HSE06 predicts that wurtzite Al$_{0.75}$Sc$_{0.25}$N with 8.33% Mg and 8.33% Hf on the cation sublattice (zero pressure, one Al$_{28}$Sc$_{12}$Hf$_4$Mg$_4$N$_{48}$ SQS, single-domain state) (remark: not checked against measurements) has an elastic constant C$_{11}$ of 298 GPa, an elastic constant C$_{12}$ of 145 GPa, an elastic constant C$_{13}$ of 133 GPa, an elastic constant C$_{33}$ of 187 GPa and an elastic constant C$_{44}$ of 102 GPa. r2SCAN predicts that wurtzite GaN doped with 16.7% B on the cation sites ((0001) film, 0% biaxial strain, one Ga$_{40}$B$_8$N$_{48}$ SQS, single-domain) (remark: not checked against measurements) has an elastic constant C$_{11}$ of 402 GPa, an elastic constant C$_{12}$ of 140 GPa, an elastic constant C$_{13}$ of 99 GPa, an elastic constant C$_{33}$ of 399 GPa and an elastic constant C$_{44}$ of 109 GPa. PBEsol gives charge-compensated Al/Si co-doped polar orthorhombic ZrO$_2$ (Pca2_1) with Al on 6.25% and Si on 3.12% of cation sites and vacancies on 1.56% of O sites (zero external stress, one Zr$_{29}$Al$_2$SiO$_{63}$ SQS supercell, one domain, index 1 for the long axis and 3 for the polar axis, pointing along P relative to fluorite) (remark: not checked against measurements; the polar phase is strongly distorted) an elastic constant C$_{11}$ of 292 GPa, an elastic constant C$_{22}$ of 371 GPa, an elastic constant C$_{33}$ of 383 GPa, an elastic constant C$_{23}$ of 136 GPa, an elastic constant C$_{13}$ of 100 GPa and an elastic constant C$_{12}$ of 121 GPa. HSE06 gives vacancy-compensated Pb-doped Pca2₁ ZrO$_2$, Pb on 3.12% of cation sites and vacancies on 1.56% of O sites (zero external stress, one Zr$_{31}$PbO$_{63}$ SQS supercell, one domain, index 1 for the long axis and 3 for the polar axis, pointing along P relative to fluorite) (remark: not checked against measurements) an elastic constant C$_{11}$ of 333 GPa, an elastic constant C$_{22}$ of 372 GPa, an elastic constant C$_{33}$ of 374 GPa, an elastic constant C$_{23}$ of 121 GPa, an elastic constant C$_{13}$ of 93 GPa and an elastic constant C$_{12}$ of 123 GPa. r2SCAN+rVV10 predicts that wurtzite ZnO doped with Ti (2.08% of cation sites), charge-compensated by cation vacancies (2.08% of cation sites) (zero pressure, one Zn$_{46}$TiO$_{48}$ SQS, single-domain state) (remark: not checked against measurements) has an elastic constant C$_{11}$ of 195 GPa, an elastic constant C$_{12}$ of 122 GPa, an elastic constant C$_{13}$ of 108 GPa, an elastic constant C$_{33}$ of 205 GPa and an elastic constant C$_{44}$ of 35 GPa. r2SCAN+rVV10 predicts that wurtzite GaN with 4.17% Mg and 4.17% Ge on the cation sublattice (zero pressure, one Ga$_{44}$Mg$_2$Ge$_2$N$_{48}$ SQS, single-domain state) (remark: not checked against measurements) has an elastic constant C$_{11}$ of 357 GPa, an elastic constant C$_{12}$ of 134 GPa, an elastic constant C$_{13}$ of 97 GPa, an elastic constant C$_{33}$ of 392 GPa and an elastic constant C$_{44}$ of 95 GPa. r2SCAN predicts that polar orthorhombic (Pca21) Hf0.5Zr0.5O2 with Ti on 6.25% of the cation sites ((001) film at -1% biaxial strain, one quasi-random Hf15Zr15Ti2O64 cell, single domain, axis 1 the long one and 3 along the polarization as counted from fluorite) (remark: not checked against measurements) has an elastic constant C$_{11}$ of 378 GPa, an elastic constant C$_{22}$ of 398 GPa, an elastic constant C$_{33}$ of 400 GPa, an elastic constant C$_{23}$ of 131 GPa, an elastic constant C$_{13}$ of 104 GPa and an elastic constant C$_{12}$ of 149 GPa. r2SCAN gives wurtzite Al$_{0.75}$Sc$_{0.25}$N doped with 8.33% In on the cation sites (zero pressure, one Al$_{32}$Sc$_{12}$In$_4$N$_{48}$ SQS, single-domain state) (remark: not checked against measurements) an elastic constant C$_{11}$ of 313 GPa, an elastic constant C$_{12}$ of 141 GPa, an elastic constant C$_{13}$ of 123 GPa, an elastic constant C$_{33}$ of 252 GPa and an elastic constant C$_{44}$ of 97 GPa. r2SCAN gives vacancy-compensated Gd-doped Pca2₁ Hf$_{0.5}$Zr$_{0.5}$O$_2$, Gd on 12.5% of cation sites and vacancies on 3.12% of O sites (zero external stress, one Hf$_{14}$Zr$_{14}$Gd$_4$O$_{62}$ SQS supercell, one domain, index 1 for the long axis and 3 for the polar axis, pointing along P relative to fluorite) (remark: not checked against measurements) an elastic constant C$_{11}$ of 315 GPa, an elastic constant C$_{22}$ of 371 GPa, an elastic constant C$_{33}$ of 375 GPa, an elastic constant C$_{23}$ of 129 GPa, an elastic constant C$_{13}$ of 108 GPa and an elastic constant C$_{12}$ of 136 GPa. LDA predicts that wurtzite AlN with 16.7% In and 16.7% Gd on the cation sublattice (zero pressure, one Al$_{32}$In$_8$Gd$_8$N$_{48}$ SQS, single-domain state) (remark: not checked against measurements) has an elastic constant C$_{11}$ of 278 GPa, an elastic constant C$_{12}$ of 133 GPa, an elastic constant C$_{13}$ of 116 GPa, an elastic constant C$_{33}$ of 277 GPa and an elastic constant C$_{44}$ of 75 GPa. r2SCAN predicts that vacancy-compensated Sb-doped Pca2₁ Hf$_{0.5}$Zr$_{0.5}$O$_2$, Sb on 18.8% of cation sites and vacancies on 4.69% of O sites (zero external stress, one Hf$_{13}$Zr$_{13}$Sb$_6$O$_{61}$ SQS supercell, one domain, index 1 for the long axis and 3 for the polar axis, pointing along P relative to fluorite) (remark: not checked against measurements) has an elastic constant C$_{11}$ of 253 GPa, an elastic constant C$_{22}$ of 290 GPa, an elastic constant C$_{33}$ of 302 GPa, an elastic constant C$_{23}$ of 103 GPa, an elastic constant C$_{13}$ of 72 GPa and an elastic constant C$_{12}$ of 96 GPa. LDA gives vacancy-compensated Sc-doped Pca2₁ ZrO$_2$, Sc on 6.25% of cation sites and vacancies on 1.56% of O sites (Zr$_{30}$Sc$_2$O$_{63}$ SQS (one configuration), (111) film, in-plane strain -2% biaxial, single domain, long axis labelled 1, polarization axis labelled 3 with its sense taken from the fluorite parent) (remark: not checked against measurements) an elastic constant C$_{11}$ of 419 GPa, an elastic constant C$_{22}$ of 396 GPa, an elastic constant C$_{33}$ of 378 GPa, an elastic constant C$_{23}$ of 141 GPa, an elastic constant C$_{13}$ of 152 GPa and an elastic constant C$_{12}$ of 192 GPa. r2SCAN+rVV10 predicts that wurtzite Ga$_{0.75}$Sc$_{0.25}$N doped with 2.08% Lu on the cation sites (zero pressure, one Ga$_{35}$Sc$_{12}$LuN$_{48}$ SQS, single-domain state) (remark: not checked against measurements) has an elastic constant C$_{11}$ of 296 GPa, an elastic constant C$_{12}$ of 141 GPa, an elastic constant C$_{13}$ of 121 GPa, an elastic constant C$_{33}$ of 260 GPa and an elastic constant C$_{44}$ of 79 GPa. r2SCAN+rVV10 predicts that polar orthorhombic (Pca21) Hf0.5Zr0.5O2 with Al on 6.25% of the cation sites, Y on 6.25% of the cation sites and compensating vacancies on 3.12% of the O sites (stress-free, one quasi-random Hf14Zr14Al2Y2O62 cell, single domain, axis 1 the long one and 3 along the polarization as counted from fluorite) (remark: not checked against measurements) has an elastic constant C$_{11}$ of 327 GPa, an elastic constant C$_{22}$ of 381 GPa, an elastic constant C$_{33}$ of 367 GPa, an elastic constant C$_{23}$ of 130 GPa, an elastic constant C$_{13}$ of 113 GPa and an elastic constant C$_{12}$ of 145 GPa. r2SCAN+rVV10 gives polar orthorhombic ZrO$_2$ (space group Pca2₁) ((111) layer strained biaxially by 0%, no domain walls, long axis as 1 and polarization direction as 3, fluorite taken as the nonpolar reference) (remark: not checked against measurements) an elastic constant C$_{11}$ of 379 GPa, an elastic constant C$_{22}$ of 389 GPa, an elastic constant C$_{33}$ of 375 GPa, an elastic constant C$_{23}$ of 126 GPa, an elastic constant C$_{13}$ of 111 GPa and an elastic constant C$_{12}$ of 148 GPa. PBEsol predicts that wurtzite AlN with 16.7% Mg and 16.7% Ti on the cation sublattice ((0001) film, +1% biaxial strain, one Al$_{32}$Mg$_8$Ti$_8$N$_{48}$ SQS, single-domain) (remark: not checked against measurements) has an elastic constant C$_{11}$ of 299 GPa, an elastic constant C$_{12}$ of 128 GPa, an elastic constant C$_{13}$ of 118 GPa, an elastic constant C$_{33}$ of 203 GPa and an elastic constant C$_{44}$ of 99 GPa. PBEsol gives wurtzite Al$_{0.67}$Sc$_{0.33}$N with 2.08% Mg and 2.08% Hf on the cation sublattice (zero pressure, one Al$_{30}$Sc$_{16}$HfMgN$_{48}$ SQS, single-domain state) (remark: not checked against measurements) an elastic constant C$_{11}$ of 290 GPa, an elastic constant C$_{12}$ of 149 GPa, an elastic constant C$_{13}$ of 132 GPa, an elastic constant C$_{33}$ of 174 GPa and an elastic constant C$_{44}$ of 97 GPa. PBEsol predicts that polar orthorhombic (Pca21) HfO2 with La on 6.25% of the cation sites and compensating vacancies on 1.56% of the O sites ((111) film at +2% biaxial strain, one quasi-random Hf30La2O63 cell, single domain, axis 1 the long one and 3 along the polarization as counted from fluorite) (remark: not checked against measurements) has an elastic constant C$_{11}$ of 262 GPa, an elastic constant C$_{22}$ of 341 GPa, an elastic constant C$_{33}$ of 344 GPa, an elastic constant C$_{23}$ of 106 GPa, an elastic constant C$_{13}$ of 72 GPa and an elastic constant C$_{12}$ of 93 GPa. r2SCAN predicts that wurtzite Al$_{0.67}$Sc$_{0.33}$N with 2.08% of the anions replaced by P (zero pressure, one Al$_{32}$Sc$_{16}$PN$_{47}$ SQS, single-domain state) (remark: not checked against measurements) has an elastic constant C$_{11}$ of 306 GPa, an elastic constant C$_{12}$ of 147 GPa, an elastic constant C$_{13}$ of 126 GPa, an elastic constant C$_{33}$ of 216 GPa and an elastic constant C$_{44}$ of 100 GPa. PBEsol predicts that wurtzite AlN doped with 25% Sb on the cation sites (zero pressure, one Al$_{36}$Sb$_{12}$N$_{48}$ SQS, single-domain state) (remark: not checked against measurements) has an elastic constant C$_{11}$ of 240 GPa, an elastic constant C$_{12}$ of 108 GPa, an elastic constant C$_{13}$ of 102 GPa, an elastic constant C$_{33}$ of 279 GPa and an elastic constant C$_{44}$ of 78 GPa. r2SCAN+rVV10 gives wurtzite AlN with 16.7% Ca and 16.7% Hf on the cation sublattice ((0001) film, +2% biaxial strain, one Al$_{32}$Ca$_8$Hf$_8$N$_{48}$ SQS, single-domain) (remark: not checked against measurements) an elastic constant C$_{11}$ of 256 GPa, an elastic constant C$_{12}$ of 119 GPa, an elastic constant C$_{13}$ of 110 GPa, an elastic constant C$_{33}$ of 189 GPa and an elastic constant C$_{44}$ of 94 GPa. r2SCAN gives wurtzite GaN doped with 33.3% Y on the cation sites ((0001) film, -2% biaxial strain, one Ga$_{32}$Y$_{16}$N$_{48}$ SQS, single-domain) (remark: not checked against measurements) an elastic constant C$_{11}$ of 238 GPa, an elastic constant C$_{12}$ of 130 GPa, an elastic constant C$_{13}$ of 122 GPa, an elastic constant C$_{33}$ of 243 GPa and an elastic constant C$_{44}$ of 49 GPa. PBEsol gives wurtzite Al0.67Sc0.33N with Ga on 16.7% of the cation sites ((0001) film at -2% biaxial strain, one quasi-random Al24Sc16Ga8N48 cell, single domain) (remark: not checked against measurements) an elastic constant C$_{11}$ of 305 GPa, an elastic constant C$_{12}$ of 158 GPa, an elastic constant C$_{13}$ of 133 GPa, an elastic constant C$_{33}$ of 252 GPa and an elastic constant C$_{44}$ of 76 GPa. r2SCAN+rVV10 gives wurtzite Al$_{0.67}$Sc$_{0.33}$N carrying Be on the cation sublattice at 8.33% site occupancy and O on the anion sublattice at 8.33% site occupancy (zero pressure, one Al$_{28}$Sc$_{16}$Be$_4$N$_{44}$O$_4$ SQS, single-domain state) (remark: not checked against measurements) an elastic constant C$_{11}$ of 277 GPa, an elastic constant C$_{12}$ of 133 GPa, an elastic constant C$_{13}$ of 113 GPa, an elastic constant C$_{33}$ of 193 GPa and an elastic constant C$_{44}$ of 95 GPa.